Calculated properties

amorphous 1:2:1 indium-gallium-zinc oxide, O atom (bonded to 2 In and 1 Ga; 3.30 Å from the defect) at an O vacancy (charge +2; the missing O was bonded to 1 In and 2 Ga; nearest metals In at 1.8 Å, Ga at 2.1 Å, Ga at 2.9 Å, Zn at 3.2 Å and Ga at 3.3 Å) / DFT (r2SCAN) (remark: not checked against measurements; a learned potential made the glass; without the cell's charged background, about 0.2 eV higher per unit of positive charge; with the core hole its sign may differ) / initial-state O 1s binding energy relative to the average for oxygen in the defect-free film -0.02 eV / initial-state O 1s core-level shift (CLS) from the same atom's binding energy in the pristine structure 0.48 eV
gas-phase dissociation Hf(NHMe)(OMe)3 → Hf(OMe)3 + NHMe / B2GP-PLYP-D3(BJ)//ωB97X-D3(BJ) (remark: not checked against measurements) / BDE at 0 K 4.19 eV
dissociative attachment process e + SbOCl → Cl⁻ + SbO in the gas phase / ωB97M-V//ωB97X-D3(BJ) (remark: not checked against measurements) / 0 K thermochemical threshold energy -0.19 eV
surface reaction TiF4* + AlCl2* → AlCl2F* + TiF3* on the Al-terminated γ-TiAl(110) surface / harmonic transition-state theory on r²SCAN+rVV10//rev-vdW-DF2 (remark: the same calculation in rev-vdW-DF2 missed its lab check on barriers; the slab's lower magnetic state isn't used) / log10 of the site-normalized forward rate constant in s⁻¹ at unit coverages, 200 °C 6.7 / log10 of the site-normalized forward rate constant in s⁻¹ at unit coverages, 300 °C 7.8 / log10 of the site-normalized forward rate constant in s⁻¹ at unit coverages, 400 °C 8.5
CHCHCHCHCCH adsorbed on Si-terminated PtSi(011) (axes b < a < c) / rev-vdW-DF2 / q_ads (Bader) -1.87 e / change in work function due to adsorption of one adsorbate per 1.58 nm² -0.44 eV / highest harmonic vibrational frequency of the adsorbate 3052 cm-1
β-Si3N4(0001) terminated with 6.0 NH2/nm² and 6.0 NH/nm², etch step (*N)2(*NH)SiF + MeOH(g) → (*N)2SiF(OCH3)···*NH2 (MeOH adding across the Si-N back bond (to *NH)), 1.50 nm² cell / RPBE//r²SCAN+rVV10 (remark: r2SCAN+rVV10 missed its lab check on barriers) / reaction barrier with respect to the adsorbed reactant 2.24 eV / energy of the TS referenced to the separated reactants 2.18 eV / activation barrier in the reverse direction 0.70 eV
SiH2F(a) → SiHF(a) + H(a) on the Mo(111) facet / RPBE//rev-vdW-DF2 / transition-state energy relative to the adsorbed reactant 0.30 eV
amorphous SiO2 at a coverage of 4.1 OH/nm² after conversion of one O-H* site to O-Mo(NMe₂)₃* by Mo(NMe₂)₄ with release of HNMe₂, H2 adsorbed, 1.45 nm² cell, gas at 10 Pa / transition-state theory on HSE06-D3(BJ)//r²SCAN+rVV10 (remark: not checked against measurements; one patch of a glass that a learned potential made; the adsorbed molecule has a nearly broken bond; the slab has a lower form) / lg θeq for molecular adsorption at 250 °C, with no reactions considered -12.6
near-interfacial V_O defect with one N atom added, a-Al2O3 on a-InGaZn4O7, 0.4 Å into the amorphous Al2O3 from interface 2 / HISS (remark: one site in one model; the same calculation in HSE06 missed its lab check) / +1/-1 trap level above the valence band edge of amorphous InGaZn4O7 2.04 eV
CoSi2 in No. 225, fluorite-type structure, in shear on (111) along [-1-12], other stresses relaxed / DFT (r2SCAN) / change in volume when sheared to 1.4% strain 0.0 % / change in volume when sheared to 3.5% strain 0.0 % / change in volume when sheared to 7% strain 0.1 % / change in volume when sheared to 10.5% strain 0.2 %
alpha-Al2O3, defect pair of the H interstitial and an Al-site vacancy, charge -1, spin 1/2, about C1 symmetry, nucleus: O with 3 Al at 1.87 to 1.94 Å, with the most spin / DD-PBE0 on HSE06 geometries / ¹⁷O A_iso -54.1 MHz / ¹⁷O anisotropic HFCC A_aniso (A∥ = A_iso + 2A_aniso) -125 MHz / ¹⁷O NQCC -13.8 MHz / Voronoi spin population of the atom 0.805 electrons
Ti2PbC MAX phase / TASK (remark: not checked against measurements) / areal ballistic conductance for transport normal to the (0001) plane 0.276 ×10¹⁵ S/m² / areal ballistic conductance for transport normal to the (10-10) plane 0.694 ×10¹⁵ S/m² / areal ballistic conductance for transport normal to the (11-20) plane 0.692 ×10¹⁵ S/m² / areal ballistic conductance for transport normal to the (10-11) plane 0.687 ×10¹⁵ S/m² / mean ballistic G/A, averaged over all planes 0.590 ×10¹⁵ S/m²
breaking of the silicon-silicon bond in Si(OH)3-SiH3 (a molecular model of silicon) by HF under aqueous conditions, 3 further explicit waters, etchant at 1 mol/L, associative path / ωB97M-V/SMD//B3LYP-D4 (remark: this method missed its lab check) / Gibbs free energy barrier at 25 °C (largest rise from the reactants or any preceding minimum) 71.5 kJ/mol / per-bond log10 TST rate (rate in s⁻¹) for 1 M etchant at T = 25 °C 0.3 / log k2 (Eyring, per bond, k2 in M⁻¹ s⁻¹, 25 °C, infinite dilution) 0.3
polar orthorhombic ZrO2 (space group 29) with cation-site Y at 6.25% and compensating O vacancies on 1.56% of the O sublattice, (001) film at -1% biaxial strain, one quasi-random Zr30Y2O63 cell, uniform polarization reversal with the polar and spacer layers swapping roles / r²SCAN+rVV10 / volume per cation site at the transition state 33.79 Å3 / computed bandgap energy (at the transition state) 4.01 eV
tetragonal BaTiO3, Cu atom occupying a Ti lattice site / DD-RSH-CAM (remark: the perfect host is probably unstable at 0 K; less sure for a partly filled d or f shell; a charge may not be stable; this method missed its lab check) / (2-/3-) charge transition level above the VBM 4.09 eV / (2-/3-) charge transition level below the CBM 0.27 eV
Ir in No. 225, in hydrostatic tension / DFT (r2SCAN) / ρv² of the softest acoustic branch in the long-wave limit (mean linear strain ε = 6%) 115.8 GPa